{"formula": "Si vacancy near the interface of SiO2 on Si(001) under 1.5% biaxial compression", "case": "Si side of interface 1, 2.1 Å in, site bound to 4 Si", "xc": "HISS", "remark": "one site in one model; not converged with the cell's size; the same calculation in HSE06 missed its lab check", "U_eff (q = +1) [eV]": 0.79}
{"formula": "an interstitial O2 molecule in amorphous In-Ga-Zn oxide (In:Ga:Zn = 3:1:1)", "case": "at a site beside a void where it rests at charge 0 as a triplet O2 molecule, with O bonded to no metal, and O bonded to no metal", "xc": "HSE", "remark": "a learned potential made the glass; not checked against measurements, and a related check on crystals missed; one site in one model; includes a lasting rearrangement of the glass", "U_eff [eV]": 0.34}
{"formula": "O vacancy close to the o-Hf₀.₅Zr₀.₅O₂(100)/a-SiO₂ heterointerface", "case": "site 1.8 Å inside orthorhombic Hf₀.₅Zr₀.₅O₂, counted from interface 1, coordinated to 2 Hf and 1 Zr", "xc": "HSE", "remark": "one site in one model; this method missed its lab check", "U_eff (q = 0) [eV]": 1.27, "U_eff (q = -1) [eV]": -0.23}
{"formula": "C interstitial at SiO₂/4H-SiC interfaces on the two polar faces", "case": "0.7 Å into the 4H-SiC from interface 2, the C face, (000-1), of 4H-SiC against SiO2, bonded to 1 C + 3 Si at charge +2, bonded to 1 C + 1 H + 2 Si at charge -2", "xc": "TASK", "remark": "one site in one model; the defect moves or rebonds away from this site; its depth differs with its charge; the same calculation in HSE06 missed its lab check", "U_eff (q = 0) [eV]": 1.36, "U_eff (q = -1) [eV]": 1.19}
{"formula": "N on O's site in amorphous InGaZnO4 (cooled at 3 K/ps)", "case": "at an O site originally bonded to In at 2.06 Å, In at 2.09 Å, In at 2.10 Å", "xc": "r²SCAN", "remark": "a learned potential made the glass; not checked against measurements, and a related check on crystals missed; a single hole may be bound too weakly; one site in one model", "U_eff [eV]": 0.98}
{"formula": "interstitial H near the Al₂O₃/GaN(0001) interface", "case": "3.5 Å inside GaN from interface 2, where its N face (000-1) meets Al₂O₃, charge +1 geometry bonded to 1 N, charge -1 geometry bonded to 3 Ga", "xc": "TASK", "remark": "one site in one model; the H stays a proton, with its electrons on the stack's own atoms; its depth differs with its charge; the same calculation in HSE06 missed its lab check", "U_eff (q = 0) [eV]": -2.79}
{"formula": "near-interface V_O, amorphous HfO₂ on 1L WS₂", "case": "d = 5.2 Å from interface 1 into a-HfO₂, local coordination 4 × Hf", "xc": "HISS", "remark": "one site in one model; includes a wider rearrangement of the stack; not converged with the cell's size; a lower structure may be missing; the same calculation in HSE06 missed its lab check", "U_eff (q = +1) [eV]": -1.74}
{"formula": "N on O's site in amorphous In-Ga oxide (In:Ga = 1:2)", "case": "at an O site originally bonded to Ga at 1.85 Å, In at 2.12 Å, In at 2.19 Å, Ga at 2.21 Å", "xc": "HSE", "remark": "a learned potential made the glass; not checked against measurements, and a related check on crystals missed; a single hole may be bound too weakly; one site in one model; a lower form of another sort isn't counted", "U_eff [eV]": -2.85}
{"formula": "interstitial oxygen in amorphous indium gallium zinc oxide (In:Ga:Zn = 3:2:1)", "case": "at a site where it rests at charge 0 as a peroxide ion, with O bonded to In at 2.35 Å, In at 2.38 Å, In at 2.44 Å, and O bonded to In at 2.13 Å, In at 2.17 Å, In at 2.43 Å", "xc": "r²SCAN", "remark": "a learned potential made the glass; not checked against measurements, and a related check on crystals missed; a single hole may be bound too weakly; one site in one model", "U_eff [eV]": 0.05}
{"formula": "Si dangling bond (backed by three N) near the interface of SiO2 on Si3N4", "case": "at a depth of 6.8 Å in amorphous Si₃N₄ from interface 1", "xc": "r²SCAN", "remark": "one site in one model; a nearby site is lower; a lower state of another sort isn't counted; the same calculation in HSE06 missed its lab check", "U_eff (q = 0) [eV]": -0.22}
{"formula": "oxygen vacancy near the a-ZrO₂/a-SiO₂ interface", "case": "d = 2.7 Å from interface 1 into a-ZrO₂, local coordination 3 × Zr", "xc": "TASK", "remark": "one site in one model; includes a wider rearrangement of the stack; not converged with the cell's size; a lower structure may be missing; the same calculation in HSE06 missed its lab check", "U_eff (q = +1) [eV]": 0.25}
{"formula": "self-trapped holes (a peroxide at charge +2) in amorphous In-Ga oxide (In:Ga = 2:1)", "case": "on atoms within a few Å of an O site at the top of the valence band, originally bonded to Ga at 1.94 Å, In at 2.14 Å, In at 2.14 Å", "xc": "HSE", "remark": "a learned potential made the glass; not checked against measurements, and a related check on crystals missed; a single hole may be bound too weakly; one site in one model", "U_eff [eV]": -0.83}